Simulation summary

Task: estimate the r2SCAN result for substitutional Ti on the Al site at the Σ5 (310)[001] symmetric tilt grain boundary in L1₂-ordered Al3Sc (solute coverage of one atom per 1.06 nm²) (remark: not checked against measurements).
Answer: E_seg at the most stable segregation site, relative to a substitutional site in bulk Al3Sc (negative if bound) -1.29 eV